Simulation summary

ωB97X-D3(BJ) gives gaseous Mo(CO)4(N2)⁺ (doublet, cation of: tetracarbonyl(dinitrogen)molybdenum) a largest angle subtended at Mo by C and N of 177 deg.

ωB97X-D3(BJ) predicts that gaseous Mo(CO)4(NMe3)⁻ (doublet, anion of: tetracarbonyl(trimethylamine)molybdenum) has a largest angle subtended at Mo by C and N of 176 deg.